Simulation summary

Task: estimate the DFT (r2SCAN) result for an O atom (bonded to 3 In and 1 Zn; 3.55 Å from the defect) at an O vacancy (charge 0; the missing O was bonded to 1 In, 1 Ga and 1 Zn; nearest metals Zn at 1.6 Å, Ga at 1.9 Å, In at 1.9 Å, Ga at 2.6 Å and Ga at 3.0 Å) in amorphous InGaZnO₄ (remark: not checked against measurements; a learned potential made the glass; with the core hole its sign may differ).
Answer: initial-state O 1s binding-energy shift (relative to its element's mean in the defect-free film) -0.56 eV and initial-state O 1s binding-energy shift (relative to the same atom without the defect) -0.08 eV